Computed values

Ca2V2O7 in P-1, (100) surface by DFT (r2SCAN) → ionization energy 7.08 eV
Ag3In14Rh12 in #164 by DFT (r2SCAN) → formation energy -0.43 eV per atom
AgCuO4V in #62, temperature: 300 by hybrid DFT (HSE06) → share of the heat-carrying phonons' scattering that is by four-phonon collisions at 300 K by the Boltzmann equation in HSE06 23.7 %, free path beyond which half of the heat is carried at 300 K by the Boltzmann equation in HSE06 5.1 nm
As2CuLuZn in #156, temperature: 900, bands: hse06, carriers: holes, doping: 19 by phonons at Γ and the response to a field (r2SCAN) → static permittivity, as AMSET was given it 26.8, polar phonon's effective energy 24 meV
Mg2GeTe4 in I-42m by hybrid DFT (HSE06) → calculated least direct gap 2.14 eV
Ru3Ta5 in #166 by DFT (r2SCAN) → shear modulus 114 GPa, Young's modulus 299 GPa
AsMg4Si (311) in #65 by DFT (r2SCAN) → surface energy 0.41 J/m²
CaHgO2 in #12 by r2SCAN+rVV10 → magnetic moment 0.00 μB per atom
O4SeTi in #19 by r2SCAN+rVV10 → magnetic moment 0.00 μB per atom
Bi2CaF10Sr6 (105) in #139 by DFT (r2SCAN) → surface energy 0.55 J/m²
chalcopyrite CuInS2 in I-42d by DFT (r2SCAN) → shear modulus 27 GPa, Young's modulus 73 GPa
Ba4S4SnTe in #1 by r2SCAN+rVV10 → density 4.52 g/cm³, cohesive energy 4.67 eV/atom